| Crystal | Symmetry | System | Method | Remark | Enthalpy of formation [eV/atom] | lab value |
|---|---|---|---|---|---|---|
| ordered WS₁.₅Se₀.₅ | Pm, No. 6 | two-dimensional structure, 1 layer | PET-OMat-S (machine-learned potential) | doubtful: it includes the strain energy of another functional's geometry | -0.76 | - |
| Fe2Co | Fmmm | - | DFT-PBEsol | - | 0.01 | - |
| Bi₃SbTe₆ | - | two-dimensional structure | SCAN | doubtful: it includes the strain energy of another functional's geometry | -0.12 | - |
| AlB₃N₃P | Cm, No. 8 | - | vdW-DF-C09 | doubtful: it includes the strain energy of another functional's geometry | -0.86 | - |
| HfZrN2 | P-6m2 | - | DFT (LDA) | doubtful: it includes the strain energy of another functional's geometry | -2.37 | - |
| CsMgBr₃ | R-3m, No. 166 | - | DFT (r2SCAN) | - | -2.00 | - |
| InTe | R3m, No. 160 | - | r2SCAN+D3(BJ) | doubtful: it includes the strain energy of another functional's geometry | -0.45 | InTe (I4/mcm): formation enthalpy -17.2 kcal/mol (298 K) |
| ordered Ge₀.₅Si₀.₅O₂ | Pmn2₁, No. 31 | - | RPBE | doubtful: it includes the strain energy of another functional's geometry | -1.86 | - |
| orthorhombic NiSi | Pnma, No. 62 | - | DFT-PBEsol | - | -0.58 | formation enthalpy -85.772 kJ/mol |
| Si₂CGe | Pmn2₁, No. 31 | - | DFT-PBEsol | - | 0.24 | - |
| Sc₂Al₃GaN₆ | Cm, No. 8 | - | DFT (r2SCAN) | doubtful: it includes the strain energy of another functional's geometry | -1.41 | - |
| TiNb₂Al₉ | C2/m, No. 12 | - | DFT-PBE | doubtful: it includes the strain energy of another functional's geometry | -0.41 | - |
| SnSi₂Ge₃ | P3m1, No. 156 | - | DFT (r2SCAN) | doubtful: it includes the strain energy of another functional's geometry | 0.08 | - |
| ordered AlAs₀.₅Sb₀.₅ | R3m, No. 160 | - | SevenNet-0 (machine-learned potential) | - | -0.32 | - |
| ordered Si₁.₅Ge₁.₅N₄ | Pm, No. 6 | - | DFT-PBEsol | - | -0.67 | - |
| Sc₂Ge₂S₅ | P-3m1, No. 164 | two-dimensional structure, 1 layer | DFT-PBE | doubtful: it includes the strain energy of another functional's geometry | -1.18 | - |